{"formula": "single gas-phase pair of neutral Mg and Kr atoms", "case": "spin-polarized (unrestricted), lowest state found", "xc": "scalar-relativistic CCSD(T)", "remark": "unlike r2SCAN's", "twice the total spin projection (2S_z) at 0.7 Å": 0.00}
{"formula": "an isolated pair of neutral F and Si atoms", "case": "lowest electronic state found, spin-unrestricted", "xc": "scalar-relativistic r2SCAN", "twice the total spin projection (2S_z) at 1.4 Å": 1}
{"formula": "single gas-phase pair of neutral Be and Sr atoms", "case": "spin-polarized (unrestricted), lowest state found", "xc": "scalar-relativistic ωB97M-V", "remark": "unlike r2SCAN's", "twice the total spin projection (2S_z) at 0.25 Å": 0.00, "twice the total spin projection (2S_z) at 0.3 Å": 2, "twice the total spin projection (2S_z) at 2.6 Å": 0.00}
{"formula": "single gas-phase pair of neutral Na and Au atoms", "case": "spin-polarized (unrestricted), lowest state found", "xc": "scalar-relativistic r2SCAN", "twice the total spin projection (2S_z) at 1.4 Å": 0.00, "twice the total spin projection (2S_z) at 1.5 Å": 0.00, "twice the total spin projection (2S_z) at 1.6 Å": 0.00, "twice the total spin projection (2S_z) at 1.8 Å": 0.00, "twice the total spin projection (2S_z) at 2 Å": 0.00, "twice the total spin projection (2S_z) at 2.2 Å": 0.00}
{"formula": "single gas-phase pair of neutral I and Xe atoms", "case": "spin-polarized (unrestricted), lowest state found", "xc": "scalar-relativistic r2SCAN", "twice the total spin projection (2S_z) at 1 Å": 1, "twice the total spin projection (2S_z) at 1.1 Å": 1, "twice the total spin projection (2S_z) at 1.2 Å": 1, "twice the total spin projection (2S_z) at 1.3 Å": 1, "twice the total spin projection (2S_z) at 1.4 Å": 1, "twice the total spin projection (2S_z) at 1.5 Å": 1}
{"formula": "single gas-phase pair of neutral Sb and Pt atoms", "case": "spin-polarized (unrestricted), lowest state found", "xc": "scalar-relativistic ωB97M-V", "remark": "unlike r2SCAN's", "twice the total spin projection (2S_z) at 0.6 Å": 3, "twice the total spin projection (2S_z) at 1.2 Å": 1}
{"formula": "single gas-phase pair of neutral Ti and Te atoms", "case": "spin-polarized (unrestricted), lowest state found", "xc": "scalar-relativistic r2SCAN", "remark": "spin-contaminated, so the true ground state's may differ", "twice the total spin projection (2S_z) at 0.4 Å": 0.00}
{"formula": "an isolated pair of neutral H and K atoms", "case": "lowest electronic state found, spin-unrestricted", "xc": "scalar-relativistic r2SCAN", "twice the total spin projection (2S_z) at 0.7 Å": 2, "twice the total spin projection (2S_z) at 0.8 Å": 2, "twice the total spin projection (2S_z) at 1 Å": 0.00, "twice the total spin projection (2S_z) at 1.1 Å": 0.00, "twice the total spin projection (2S_z) at 1.2 Å": 0.00, "twice the total spin projection (2S_z) at 1.3 Å": 0.00}
{"formula": "single gas-phase pair of neutral Kr and Rh atoms", "case": "spin-polarized (unrestricted), lowest state found", "xc": "scalar-relativistic PBE0", "remark": "unlike r2SCAN's", "twice the total spin projection (2S_z) at 0.35 Å": 3, "twice the total spin projection (2S_z) at 2.6 Å": 1}
{"formula": "single gas-phase pair of neutral K and Hf atoms", "case": "spin-polarized (unrestricted), lowest state found", "xc": "scalar-relativistic r2SCAN", "twice the total spin projection (2S_z) at 0.3 Å": 3, "twice the total spin projection (2S_z) at 0.35 Å": 3, "twice the total spin projection (2S_z) at 0.4 Å": 3, "twice the total spin projection (2S_z) at 0.45 Å": 1, "twice the total spin projection (2S_z) at 0.5 Å": 1, "twice the total spin projection (2S_z) at 0.6 Å": 3}
{"formula": "single gas-phase pair of neutral Al and Sr atoms", "case": "spin-polarized (unrestricted), lowest state found", "xc": "scalar-relativistic r2SCAN", "twice the total spin projection (2S_z) at 1.8 Å": 1, "twice the total spin projection (2S_z) at 2 Å": 3, "twice the total spin projection (2S_z) at 2.2 Å": 3, "twice the total spin projection (2S_z) at 2.4 Å": 3, "twice the total spin projection (2S_z) at 2.6 Å": 3, "twice the total spin projection (2S_z) at 2.8 Å": 3}
{"formula": "single gas-phase pair of neutral F and La atoms", "case": "spin-polarized (unrestricted), lowest state found", "xc": "scalar-relativistic r2SCAN", "twice the total spin projection (2S_z) at 0.2 Å": 0.00, "twice the total spin projection (2S_z) at 0.25 Å": 0.00, "twice the total spin projection (2S_z) at 0.3 Å": 0.00, "twice the total spin projection (2S_z) at 0.4 Å": 2, "twice the total spin projection (2S_z) at 0.45 Å": 4, "twice the total spin projection (2S_z) at 0.5 Å": 4}